At the r2SCAN+SOC level, a Na substitutional on Zr in zirconium disilicide (C2/c) (1 out of 10) (remark: doubtful: it includes the strain energy of another functional's geometry) shows a substitution energy E_sub of 3.52 eV.